DFT results

trigonal AlGa3Se2S2 in #156, +2.4% uniaxial strain along [1-100] by r2SCAN+D3(BJ) -> electron effective mass 0.48 m_e
FePd4Au in Pmmm, spins parallel by PBEsol -> largest spin moment on one atom 3.174 μB, density of states within about 0.4 eV of the Fermi level 0.920 states/eV per atom, spin polarisation near the Fermi level -24.91 %